Computed values

formula; symmetry; method; result
Hf3Zr2In3; Pmmm; DFT-r2SCAN; "mean Bader basin volume (Hf) 20.2 Å³; mean Bader basin volume (Zr) 18.5 Å³; mean Bader basin volume (In) 25.7 Å³"
triclinic C₁₄H₁₀N₆; P1̄, No. 2; r2SCAN+rVV10; "mean Bader basin volume (C) 10.1 Å³; mean Bader basin volume (H) 6.3 Å³; mean Bader basin volume (N) 14.7 Å³"
tetragonal sodium thiophosphate; -; DFT-r2SCAN; "mean Bader basin volume (Na) 9.9 Å³; mean Bader basin volume (P) 10.3 Å³; mean Bader basin volume (S) 32.7 Å³"
MgMn2(PO4)2; P1; r2SCAN+U; "mean Bader basin volume (Mg) 5.1 Å³; mean Bader basin volume (Mn) 11.7 Å³; mean Bader basin volume (P) 2.8 Å³; mean Bader basin volume (O) 16.1 Å³"
monoclinic Li₂AlB₅O₁₀; P2₁/c, No. 14; DFT-r2SCAN; "mean Bader basin volume (Li) 3.3 Å³; mean Bader basin volume (Al) 3.6 Å³; mean Bader basin volume (B) 1.5 Å³; mean Bader basin volume (O) 16.8 Å³"
orthorhombic NbS₂ (niobium disulphide); Cmcm, No. 63; r2SCAN+rVV10; "mean Bader basin volume (Nb) 12.6 Å³; mean Bader basin volume (S) 23.1 Å³"
cubic Nb₃Mo₅; Im3̄m, No. 229; DFT-r2SCAN; "mean Bader basin volume (Nb) 14.7 Å³; mean Bader basin volume (Mo) 17.4 Å³"
orthorhombic Mg₆Zn₆In; Immm, No. 71; DFT-r2SCAN; "mean Bader basin volume (Mg) 8.2 Å³; mean Bader basin volume (Zn) 26.0 Å³; mean Bader basin volume (In) 34.5 Å³"
monoclinic C₁₄H₁₂Cl₂N₂; P2₁/c, No. 14; r2SCAN+rVV10; "mean Bader basin volume (C) 10.2 Å³; mean Bader basin volume (H) 6.2 Å³; mean Bader basin volume (N) 12.9 Å³; mean Bader basin volume (Cl) 28.6 Å³"
monoclinic Hg₂VO₃(PO₄); Cm, No. 8; DFT-r2SCAN; "mean Bader basin volume (Hg) 18.8 Å³; mean Bader basin volume (V) 7.6 Å³; mean Bader basin volume (P) 2.8 Å³; mean Bader basin volume (O) 15.0 Å³"
NaCuUTe3; Cmcm; r2SCAN+rVV10; "mean Bader basin volume (Na) 10.7 Å³; mean Bader basin volume (Cu) 16.0 Å³; mean Bader basin volume (U) 22.2 Å³; mean Bader basin volume (Te) 41.8 Å³"
orthorhombic Mn₂CoIn; Imm2, No. 44; DFT-r2SCAN; "mean Bader basin volume (Mn) 13.5 Å³; mean Bader basin volume (Co) 15.0 Å³; mean Bader basin volume (In) 18.6 Å³"
orthorhombic Ta₃Rh₂Pt₃; Immm, No. 71; DFT-r2SCAN; "mean Bader basin volume (Ta) 13.0 Å³; mean Bader basin volume (Rh) 15.4 Å³; mean Bader basin volume (Pt) 18.3 Å³"
triclinic C₆H₂₆As₂Mn₃N₈S₆; P1̄, No. 2; r2SCAN+rVV10; "mean Bader basin volume (Mn) 11.3 Å³; mean Bader basin volume (C) 7.5 Å³; mean Bader basin volume (As) 24.4 Å³; mean Bader basin volume (N) 12.3 Å³; mean Bader basin volume (H) 5.1 Å³; mean Bader basin volume (S) 29.6 Å³"
monoclinic CrSbF₁₀; P2₁/c, No. 14; r2SCAN+U+rVV10; "mean Bader basin volume (Cr) 6.0 Å³; mean Bader basin volume (Sb) 8.2 Å³; mean Bader basin volume (F) 14.0 Å³"
orthorhombic Ba₃Pt₂Sn₇; Cmmm, No. 65; DFT-r2SCAN; "mean Bader basin volume (Ba) 26.9 Å³; mean Bader basin volume (Pt) 28.1 Å³; mean Bader basin volume (Sn) 29.7 Å³"